Computed values

With r2SCAN, we obtain for CrPt2Cd (P4/mmm) a net magnetic moment of 0.00 μB per atom.
Calculations on La3Fe2Ge4 (C2/m) with PBEsol yield a net magnetic moment of 0.08 μB per atom.